Computed values

reaction NbF2* + H* → NbF* + HF* on Si-terminated NbSi2(10-12) by optB88-vdW//rev-vdW-DF2 (remark: this method puts whole depositions too far uphill; the surface itself rearranges) → reaction energy with each species adsorbed separately 1.24 eV
the reaction CH3C(C)O* → CH2C(C)O* + H* on Ru(10-15) by optB88-vdW//rev-vdW-DF2 (remark: not checked against measurements) → reaction energy with each species adsorbed separately -0.30 eV
loss of one H atom from adsorbed CH3NC(CH3)NCH2 to the Al/Ni-terminated NiAl(110) surface, leaving CH3NC(CH3)NCH* and H* by r2SCAN+rVV10//rev-vdW-DF2 (remark: not checked against measurements) → reaction energy with each species adsorbed separately 0.13 eV
Ti(C2H4)Br3* → TiBr3* + C2H4* reaction on aluminum-terminated γ-TiAl(110) by r2SCAN+rVV10//rev-vdW-DF2 (remark: this method puts whole depositions too far uphill; the energy of spin polarization is rev-vdW-DF2's; the slab's lower magnetic state isn't used) → reaction energy with each species adsorbed separately 0.46 eV
*Ir(CH2CHCH2)2 + *O → *Ir(CH2CHCH2)(CH2CCH2) + *OH on Ir(211) by rev-vdW-DF2 (remark: this method puts whole depositions too far uphill) → reaction energy with each species adsorbed separately -0.09 eV
amorphous InGaZnO4 with 6.9 OH per nm², etch step HBr(g) → Br (on 1 Ga) + H (on 1 O) (HBr splitting its H-Br bond, starting over Zn and O), 1.16 nm² cell by rev-vdW-DF2//r2SCAN+rVV10 (remark: not checked against measurements; one patch of a glass that a learned potential made; the surface is metastable, as it has a lower form) → energy of reaction, separated reactants to product -1.10 eV
the reaction SiClN(CH3)2* → N(CH3)2* + SiCl* on Si-terminated CoSi2(111) by rev-vdW-DF2 (remark: not checked against measurements) → reaction energy with each species adsorbed separately 0.09 eV
the reaction MoO(CH2CHCH2)* → MoO* + CH2CHCH2* on Mo(321) by RPBE//rev-vdW-DF2 (remark: this method puts whole depositions too far uphill) → reaction energy with each species adsorbed separately -0.53 eV
W (110), bare, reaction HfCp2Cl2 → Hf(C5H5)2Cl* + Cl* (HfCp2Cl2 = dichlorobis(cyclopentadienyl)hafnium), 1.13 nm² cell by rev-vdW-DF2//r2SCAN+rVV10 (remark: not checked against measurements) → reaction energy from the separated reactants to the adsorbed products, with the surface annealed -2.36 eV
reaction Mo((CH3)3CNH)(NH2)* → Mo((CH3)3CNH)(NH)* + H* on Mo/N-terminated β-Mo2N(001) by r2SCAN+rVV10//rev-vdW-DF2 (remark: this method puts whole depositions too far uphill; the program warned about an electronic state) → reaction energy with each species adsorbed separately -0.06 eV
reaction Rh(hfac)(CO)2* + O* → Rh(CO)2* + CF3C(O)2CHC(CF3)O* on Rh(111), hfac: hexafluoroacetylacetonate by rev-vdW-DF2 (remark: this method puts whole depositions too far uphill) → reaction energy with each species adsorbed separately 0.94 eV
reaction NH3* + Br* → NH2* + HBr* on Si-terminated ZrSi2(021) (axes c < a < b) by RPBE//rev-vdW-DF2 (remark: not checked against measurements) → reaction energy with each species adsorbed separately 0.97 eV